r2SCAN+rVV10 run on monolayer MoS2, etch step ClF3(g) → ClF2 (near the surface, with no covalent bond to it) + F (on 1 S), where the ClF2 is held as an anion (ClF3 breaking its Cl-F bond), 1.40 nm² cell finished: F-Cl distance at the transition state (a bond that the reaction breaks) = 2.02 Å, lower bound on the transition state's imaginary frequency = 180 cm-1